Simulation summary

Crystal & Case & Method & Core-level Mo 3d5/2 binding energy (from the Fermi level, calibrated to one measured line) [eV] & Core-level Mo 3d5/2 binding-energy shift (relative to the substrate's own line) [eV] \\
\hline
bare (110)-oriented molybdenum surface & surface Mo atom (bonded to 10 Mo, and to O of the adsorbate; 0.1 Å above the adsorbate-free surface's top heavy atom) beside intact adsorbed NO, surface coverage 0.89 nm⁻² & RPBE ΔSCF on r²SCAN+rVV10 geometries & 227.80 & -0.09 \\